Relaxed structures from a DFT study of one impact of a neutral 50 eV Xe atom on bare Si(100), with buckled dimers (p(2×2)); incident along the normal, on a line that passes 1.79 Å from Si at the top and 0.84 Å from Si 1.4 Å below the top

They can include metastable forms, forms that only their symmetry keeps from distorting, and reference structures, such as a clean host or a free molecule. Many lattices were held, and may come from another functional. Learned potentials proposed many of the starting structures, and made any amorphous part.

A slab after an impact (32 H, 144 Si and 1 Xe atoms), relaxed in r2SCAN with the first 64 atoms held:
177
Lattice="10.8715 10.8715 0 -10.8715 10.8715 0 0 0 25.9" pbc="T T F"
H -1.903 3.509 2
H 3.515 3.532 2.007
H -0.791 4.62 2
H 4.622 4.638 2.007
H -4.622 6.233 2.007
H 0.791 6.251 2
H -3.515 7.339 2.007
H 1.903 7.362 2
H -7.338 8.945 2
H 3.533 8.945 2
H -1.92 8.968 2.007
H 8.951 8.968 2.007
H -6.227 10.056 2
H -0.814 10.074 2.007
H 4.644 10.056 2
H 10.057 10.074 2.007
H -10.057 11.669 2.007
H -4.644 11.687 2
H 0.814 11.669 2.007
H 6.227 11.687 2
H -8.951 12.775 2.007
H -3.533 12.798 2
H 1.92 12.775 2.007
H 7.338 12.798 2
H -1.903 14.381 2
H 3.515 14.404 2.007
H -0.791 15.492 2
H 4.621 15.51 2.007
H -4.622 17.105 2.007
H 0.791 17.123 2
H -3.515 18.211 2.007
H 1.903 18.234 2
Si 0 0 2.928
Si -2.718 2.718 2.928
Si 2.718 2.718 2.928
Si -5.436 5.436 2.928
Si 0 5.436 2.928
Si 5.436 5.436 2.928
Si -8.154 8.154 2.928
Si -2.718 8.154 2.928
Si 2.718 8.154 2.928
Si 8.154 8.154 2.928
Si -5.436 10.872 2.928
Si 0 10.872 2.928
Si 5.436 10.872 2.928
Si -2.718 13.589 2.928
Si 2.718 13.589 2.928
Si 0 16.307 2.928
Si -1.359 1.359 4.287
Si -4.077 4.077 4.287
Si 1.359 4.077 4.287
Si -6.795 6.795 4.287
Si -1.359 6.795 4.287
Si 4.077 6.795 4.287
Si -9.513 9.513 4.287
Si -4.077 9.513 4.287
Si 1.359 9.513 4.287
Si 6.795 9.513 4.287
Si -6.795 12.231 4.287
Si -1.359 12.231 4.287
Si 4.077 12.231 4.287
Si -4.077 14.948 4.287
Si 1.359 14.948 4.287
Si -1.359 17.666 4.287
Si -2.787 5.433 5.526
Si 0.01 2.709 5.648
Si 0.028 8.13 5.613
Si -5.443 8.209 5.616
Si 8.208 10.798 5.63
Si 2.708 10.867 5.621
Si 5.517 13.489 5.644
Si -2.708 16.302 5.621
Si 2.712 5.411 5.681
Si 5.417 8.155 5.661
Si -2.711 10.831 5.669
Si -8.134 10.891 5.653
Si -5.419 13.54 5.661
Si 0.009 13.584 5.666
Si 2.715 16.445 5.692
Si -0.005 19.057 5.652
Si -1.533 4.004 6.843
Si -4.236 6.661 6.86
Si 6.755 12.032 6.935
Si 1.25 6.711 7.032
Si -1.364 9.392 6.992
Si 3.964 9.468 7.003
Si -6.758 9.567 7.039
Si 1.341 12.154 7.013
Si -9.444 12.275 7.033
Si -6.769 14.911 7.016
Si -1.357 14.972 7.001
Si -4.042 17.664 6.975
Si 1.349 17.774 7.038
Si -1.302 20.416 7.034
Si -4.063 12.179 7.064
Si 4.486 16.491 7.31
Si 4.731 14.301 7.691
Si -2.299 7.459 8.047
Si -0.622 5.709 8.143
Si 7.97 13.509 8.226
Si -5.391 16.282 8.31
Si -2.645 18.994 8.332
Si 0.064 0.082 8.387
Si 2.517 8.165 8.359
Si -8.133 8.27 8.408
Si -0.061 10.793 8.384
Si 5.311 10.818 8.369
Si -2.73 13.62 8.354
Si 0.013 16.338 8.352
Si -5.339 10.773 8.51
Si 2.734 13.39 8.453
Si -8.033 13.545 8.476
Si -1.127 1.847 9.43
Si 6.342 14.67 9.431
Si 4.129 17.519 9.378
Si 4.038 6.827 9.455
Si 6.723 9.405 9.55
Si 1.388 14.904 9.59
Si -1.36 12.266 9.658
Si -9.487 9.594 9.821
Si -4.055 14.965 9.769
Si -1.342 17.672 9.791
Si -0.508 4.115 9.938
Si 1.131 9.415 9.888
Si 3.935 12.005 9.919
Si -6.687 12.197 9.868
Si -4.537 6.098 10.225
Si 1.733 3.777 10.273
Si -2.682 7.703 10.279
Si -4.124 9.598 10.251
Si 5.371 8.053 10.83
Si 2.77 16.295 10.844
Si 0.066 13.577 10.938
Si 2.825 5.669 10.979
Si 0.048 19.026 11.142
Si -8.148 10.91 11.23
Si -2.675 11.151 11.243
Si 5.323 13.455 11.181
Si -5.414 13.701 11.225
Si -2.739 16.339 11.167
Si 2.514 10.763 11.313
Si -0.432 8.235 11.356
Si 7.646 10.348 11.423
Si -1.067 1.457 11.708
Si -5.228 8.616 12.06
Si -5.897 6.293 12.161
Si -0.609 3.797 12.291
Si 4.061 9.331 12.339
Si 1.549 17.666 12.341
Si 4.167 4.403 12.448
Si 1.174 6.702 12.442
Si 6.541 6.743 12.404
Si -1.295 14.91 12.37
Si 4.033 15.007 12.413
Si 1.223 1.386 12.45
Si 6.848 12.257 12.534
Si -1.291 20.424 12.527
Si 1.262 12.377 12.568
Si 2.048 3.483 12.708
Si -1.36 9.907 12.792
Si -4.176 12.366 12.781
Si -7.016 9.822 12.987
Si 0.802 15.599 13.071
Si 3.309 7.309 13.184
Si 7.601 8.636 13.279
Si -3.603 9.675 13.33
Si 5.986 10.265 13.324
Si -2.003 12.894 13.275
Si -7.414 7.577 13.497
Si -2.135 2.312 13.641
Si 10.352 11.353 13.829
Si 0.582 4.926 13.892
Si 2.362 14.092 13.862
Si 5.027 5.884 14.09
Si -0.319 11.525 14.163
Si -5.318 10.976 14.303
Xe -3.227 6.223 15.287
